Calculated properties

crystal  symmetry  method  remark  magnetic moment [μ_B/atom]
NaBaCoH₆  F4̄3m, #216  r2SCAN meta-GGA  -  0.0
LaBiCu2S4  Pm  r2SCAN meta-GGA  -  0.0
MgGeO3  Ibca  r2SCAN meta-GGA  -  0.0
NaLiTeO4  Pmc21  r2SCAN meta-GGA  -  0.0
TiTa₂W  Fm3̄m, #225  r2SCAN+rVV10  the magnetic order is undecided  0.0
K3AsSeS3  R3c  r2SCAN meta-GGA  -  0.0
TmCuO₃  R3c, #161  r2SCAN meta-GGA  4f moments left out  0.0
ordered In₀.₅Ga₀.₅Br  Pmma, #51  optB86b-vdW  -  0.0